Task: estimate the DFT (r2SCAN) result for Ti4VW4 (I4/mmm, no. 139).
Answer: atomic volume 15.9 Å³ per atom

Q: What does r2SCAN+rVV10 give for KTl4AgS3 (Cm)?
A: The theoretical density is 6.82 g/cc and the cohesive energy Ec is 2.99 eV/atom.

Q: What does a learned potential, which relaxed it where DFT didn't give for LaMn6GaGe5 (R3m, no. 160)?
A: The MLIP-relaxed volume is 15.93 Å³ per atom, the energy of formation from structural optimisation using only a machine-learning force field is -0.211 eV/atom and the distance to the convex hull for the structure optimised solely with a machine-learnt potential is 109 meV per atom.

Task: estimate the r2SCAN+D4 result for Lu(OH)3·H2O (P1).
Answer: magnetic moment per atom 0.00 Bohr magnetons per atom

Task: estimate the r2SCAN+rVV10 fit to orders, mean field result for rhombohedral chromium(III) chloride (R-3, no. 148) (transition: Curie).
Answer: mean-field Curie temperature from energy mapping 50 K

Q: What does hybrid DFT (HSE06) give for Li2LuBiI6 (P21/m)?
A: The calculated direct gap Eg^dir is 1.71 eV.

Q: What does DFT (r2SCAN) give for CsK2RhF6 (R3m, no. 160)?
A: The magnetic moment per atom is 0.00 Bohr magnetons per atom.

Q: What does hybrid DFT (HSE06) give for KNa5O3 (Imm2, no. 44)?
A: The calculated direct gap Eg^dir is 3.33 eV and the theoretical density is 2.42 g/cc.

Q: What does r2SCAN+U give for LiFe2F6 (P4_2nm, no. 102)?
A: The voltage averaged over the extraction of all lithium is 3.86 V.

Q: What does r2SCAN+rVV10 give for Ra5SrO(O2)5 (P4/mmm)?
A: The magnetic moment per atom is 0.00 Bohr magnetons per atom.

Q: What does r2SCAN+U give for Li2Ca3V2F12 (C2/m)?
A: The magnetic moment per atom is 0.00 Bohr magnetons per atom.

Q: What does DFT (r2SCAN) give for Co5Ni3B7 (Imm2)?
A: The magnetic moment per atom is 0.00 Bohr magnetons per atom.

Q: What does hybrid DFT (HSE06) give for Ac2NiMnO6 (R-3, no. 148)?
A: The ΔEf is -2.68 eV/atom.

Q: What does DFT (r2SCAN) give for KY2SbSe2 (P-3m1)?
A: The magnetic moment per atom is 0.00 Bohr magnetons per atom.

Task: estimate the DFT (r2SCAN) result for Na3CoO4 (I-42m).
Answer: atomic volume 13.5 Å³ per atom

Q: What does DFT (r2SCAN) give for LuCrSe3 (Cmcm)?
A: The CBM spin splitting is 0.17 eV.

Task: estimate the DFT (r2SCAN) result for Ta4FeNiB4 (P4/mnc, no. 128).
Answer: magnetic moment per atom 0.00 Bohr magnetons per atom

Q: What does hybrid DFT (HSE06) give for Lu3Zn3Ge2TaO14 (P321, no. 150)?
A: The atomic volume is 12.4 Å³ per atom.

Q: What does DFT (r2SCAN) give for CaMn2Sb2 (P-3m1, no. 164)?
A: The exothermicity of the N2 uptake reaction is 1.64 eV per molecule and the N2 uptake by weight in the first reaction step is 2.4 %.

Task: estimate the DFT (PBE) result for Ba2RhCuGe2 (P21).
Answer: ΔEf -0.55 eV/atom

In experiments on FeTiO3 (R-3), the density is 4.7 g/cm³ (ilmenite, from specific gravity).
Task: estimate the r2SCAN+rVV10 result for ilmenite iron(II) titanate (R-3, no. 148).
Answer: theoretical density 4.95 g/cc, energy relative to the most stable decomposition products 23 meV per atom and cohesive energy Ec 6.27 eV/atom

Q: What does DFT (r2SCAN) give for VNi2Si2 (Immm)?
A: The theoretical density is 6.07 g/cc, the energy relative to the most stable decomposition products is 140 meV per atom, the cohesive energy Ec is 5.08 eV/atom and the electronic DOS g(EF) is 0.28 per eV per atom.

Q: What does DFT (r2SCAN) give for LiMn3O6 (Immm)?
A: The maximum magnetic moment on an individual atom is 3.24 μB, the saturation magnetization is 0.00 T and the energy by which FM order is favored over the best competing order is -32 meV per magnetic atom.

Task: estimate the r2SCAN+U result for Al2VF9 (P-3m1, no. 164).
Answer: atomic volume 12.6 Å³ per atom

Task: estimate the DFT (r2SCAN) result for BaRuTeO6 (P312, no. 149).
Answer: atomic volume 15.4 Å³ per atom

Q: What does DFT (r2SCAN) give for NaBaSb (P6_3/mmc, no. 194)?
A: The theoretical density is 4.44 g/cc, the energy relative to the most stable decomposition products is 40 meV per atom and the cohesive energy Ec is 2.92 eV/atom.

Q: What does r2SCAN+D4 give for HgAuSF (C2/c)?
A: The theoretical density is 8.95 g/cc.

Task: estimate the r2SCAN+rVV10 result for Na8SnO6 (R-3).
Answer: magnetic moment per atom 0.00 Bohr magnetons per atom

Q: What does DFT (r2SCAN) give for Sc6UO12 (R-3, no. 148)?
A: The theoretical density is 5.14 g/cc, the energy relative to the most stable decomposition products is 6 meV per atom and the cohesive energy Ec is 7.09 eV/atom.

Q: What does DFT (r2SCAN) give for Co7Pt (Fmm2, no. 42)?
A: The maximum magnetic moment on an individual atom is 1.99 μB, the saturation magnetization is 1.69 T, the abs(P(EF)) is 66 % and the energy by which FM order is favored over the best competing order is 130.2 meV per magnetic atom.

Task: estimate the r2SCAN+rVV10 result for Na2PdTe (P-3m1, no. 164).
Answer: ΔEf -0.61 eV/atom

Q: What does DFT (r2SCAN) give for PbMg(TeO3)2 (P-3m1, no. 164)?
A: The ΔEf is -1.47 eV/atom.